Computed values

## Cu5Ca4Si3 in Cm
DFT (r2SCAN) results
average QTAIM charge of Ca: 1.35 e
average QTAIM charge of Cu: -0.59 e
average QTAIM charge of Si: -0.82 e

## Y2CuAg in Fm-3m
DFT (r2SCAN) results
average QTAIM charge of Y: 1.55 e
average QTAIM charge of Cu: -1.45 e
average QTAIM charge of Ag: -1.66 e

## PdBaH4 in Cmcm
DFT (r2SCAN) results
average QTAIM charge of Ba: 1.44 e
average QTAIM charge of Pd: 0.01 e
average QTAIM charge of H: -0.36 e

## Bi2AuY in P4/nmm
r2SCAN+rVV10 results
average QTAIM charge of Y: 1.67 e
average QTAIM charge of Au: -0.82 e
average QTAIM charge of Bi: -0.43 e

## Au2Rb5OCl in Immm
r2SCAN+rVV10 results
average QTAIM charge of Rb: 0.79 e
average QTAIM charge of Au: -0.80 e
average QTAIM charge of O: -1.47 e
average QTAIM charge of Cl: -0.88 e

## Hf3O3N2 in Cmcm
DFT (r2SCAN) results
average QTAIM charge of Hf: 2.58 e
average QTAIM charge of O: -1.39 e
average QTAIM charge of N: -1.80 e

## Al2MgSr8 in Immm
DFT (r2SCAN) results
average QTAIM charge of Sr: 0.99 e
average QTAIM charge of Mg: -2.28 e
average QTAIM charge of Al: -2.84 e

## Pt9ScY2 in P4/mmm
DFT (r2SCAN) results
average QTAIM charge of Y: 1.80 e
average QTAIM charge of Sc: 1.72 e
average QTAIM charge of Pt: -0.59 e